Calculated properties

* Al$_3$Os$_2$ [I4/mmm], isolated [100] wire in vacuum, 0.47 nm in diameter,, 4 atoms per unit cell, composition Al$_2$Os$_2$: RPBE on rescaled r²SCAN geometries (remark: the relaxation wasn't fully converged) largest atomic magnetic moment 0.64 μB, lowest atomic magnetic moment (negative if opposed to the largest) -0.02 μB, net sum of the atomic magnetic moments (per 4-atom cell) 1.23 μB
* cobalt monosilicide [P2$_1$3], freestanding 0.76-nm-thick (111)-oriented thin film, 12 atomic layers, inequivalent faces, top face Co-terminated and cut 0.71 Å above the next Si layer, with an ordered O overlayer of 3 atoms/nm² on the top face: r²SCAN (remark: magnetic here, unlike the bulk, perhaps spuriously; functionals differ widely on its moments) largest atomic magnetic moment 1.04 μB, lowest atomic magnetic moment (negative if opposed to the largest) -0.39 μB, net sum of the atomic magnetic moments (per 25-atom cell) 8.57 μB
* WC [P-6m2], cleavage on the (01-12) plane, WC-type structure, cut between atomic planes 0.41 Å apart, with C outermost on one side and W on the other: r²SCAN (remark: r2SCAN probably overstates the clean faces' magnetism) largest atomic magnetic moment (at a rigid opening of 2.6 Å) 0.37 μB, largest atomic magnetic moment (at a rigid opening of 3.6 Å) 0.44 μB, largest atomic magnetic moment (rigidly separated, far apart) 0.39 μB
* beryllium telluride [F$\bar{4}$3m], brittle cleavage parallel to the (100) crystallographic plane, cleaved between atomic layers 1.42 Å apart, one surface Be-terminated and the other Te-terminated: r²SCAN largest atomic magnetic moment (at a rigid opening of 1.9 Å) 0.16 μB, largest atomic magnetic moment (at a rigid opening of 2.6 Å) 0.22 μB, largest atomic magnetic moment (at a rigid opening of 3.6 Å) 0.24 μB
* aluminum nitride [P6$_3$mc], brittle cleavage along a (10$\bar{1}$0) sheet of C solutes occupying N lattice sites, B4 structure, planar density of carbon atoms 1.62/nm², equivalent to 1 in 4 primitive cells of the plane, zero net cell charge, atomic layers 1.79 Å apart at the cleavage plane, each half ending in Al and N: r²SCAN largest atomic magnetic moment (rigidly separated, far apart) 0.40 μB
* nickel [Fm$\bar{3}$m], isolated [100] wire in vacuum, 0.48 nm in diameter,, 6 atoms in one repeat length: RPBE on rescaled PBEsol geometries largest atomic magnetic moment 0.82 μB, lowest atomic magnetic moment (negative if opposed to the largest) 0.80 μB, net sum of the atomic magnetic moments (per 6-atom cell) 4.88 μB
* hafnium nitride [Fm$\bar{3}$m], isolated [110] wire in vacuum, 1.05 nm in diameter,, 24 atoms per unit cell, composition Hf$_{12}$N$_{12}$: PBEsol on rescaled r²SCAN geometries (remark: another spin state competes) largest atomic magnetic moment 0.28 μB, lowest atomic magnetic moment (negative if opposed to the largest) -0.01 μB, net sum of the atomic magnetic moments (per 24-atom cell) 0.65 μB
* molybdenum [Im$\bar{3}$m], brittle cleavage along a (100) sheet of V solutes occupying Mo lattice sites, 2.52 V atoms/nm² (1 per 4 primitive surface cells), charge-neutral supercell, cleaved between atomic layers 1.58 Å apart: r²SCAN (remark: r2SCAN probably overstates the clean faces' magnetism) largest atomic magnetic moment (at a rigid opening of 0.45 Å) 0.70 μB, largest atomic magnetic moment (at a rigid opening of 0.59 Å) 1.08 μB, largest atomic magnetic moment (at a rigid opening of 0.65 Å) 1.19 μB, largest atomic magnetic moment (at a rigid opening of 0.9 Å) 1.50 μB, largest atomic magnetic moment (at a rigid opening of 1.4 Å) 1.82 μB, largest atomic magnetic moment (at a rigid opening of 2.2 Å) 1.96 μB